{"compound": "intermediate complex in the ligand exchange VOCl3 + AlH(CH3)2 → VH(O)Cl2 + Al(CH3)2Cl in the gas phase", "system": "spin singlet, new bonds made and old ones not yet broken, off-path", "method": "ωB97X-D3(BJ)", "entropy at 298 K and 1 bar relative to the separated reactants [J/(mol K)]": -166.9, "V-Al distance (additional bond between the two reactants) [Å]": 2.97, "V-Al Mayer bond order (additional bond between the two reactants)": 0.22, "total Hirshfeld charge on the first reactant's atoms [e]": -0.08}